First-principles data

* gaseous SnCl3(OSiH3), name: trichloro(siloxo)tin: r2SCAN-D4//ωB97X-D3(BJ) (remark: not checked against measurements; the ion is at best metastable) IP_ad 10.24 eV
* gaseous W(CO)3(NCMe), name: (acetonitrile)tricarbonyltungsten: ωB97M-V//ωB97X-D3(BJ) (remark: not checked against measurements) IP_ad 6.63 eV
* gaseous TiF, name: titanium monofluoride: B2GP-PLYP-D3(BJ)//ωB97X-D3(BJ) (remark: not checked against measurements) IP_ad 6.89 eV, vertical electron affinity (VEA) 0.88 eV, adiabatic electron affinity 0.91 eV, VDE of the anion 0.93 eV
* gaseous IrCl3(NH2), name: amidotrichloroiridium: CCSD(T)//ωB97X-D3(BJ) (remark: not checked against measurements) IP_ad 8.97 eV, vertical electron affinity (VEA) 3.45 eV